GaSc3N in Pm-3m, partner: Ag(001) by DFT (r2SCAN) → r2SCAN work of adhesion to Ag(001) 2.21 J m-2